ordered Sc₀.₅Al₀.₅N [R3̄m, No. 166], (112̄0) surface plane, 4.6 Å thick film
functional: SCAN
remark: doubtful: it includes the strain energy of another functional's geometry
E_surf: 3.3 J m-2

GeO₄Ru [Cmmm, No. 65], (010) surface plane, 12.7 Å thick film
functional: DFT (PBE)
remark: doubtful: it includes the strain energy of another functional's geometry
E_surf: 1.2 J m-2